methylated a-SiO₂ representing SiOCH, with surface densities of 2.8 nm⁻² for Si-CH₃ and 1.4 nm⁻² for OH, reaction O-H* + Ru(tmm)(CO)3 → O-Ru(CO)3(tmm·H)* (Ru(tmm)(CO)3 = tricarbonyl(trimethylenemethane)ruthenium) at a full inhibitor layer of (dimethylamino)dimethyl(octyl)silane (bound by SiMe2(nOct)(NMe2) + H* → SiC10H23* + C2H7N; 0.7 per nm²), 1.45 nm² slab cell, gas phase at 10 Pa / transition-state theory on rev-vdW-DF2//r²SCAN+rVV10 (remark: not checked against measurements; one patch of a glass that a learned potential made; the slab may have a lower form; with estimated vibrations) / log10 of the rate constant of the reaction from the adsorbed state in s⁻¹ (250 °C): -12.5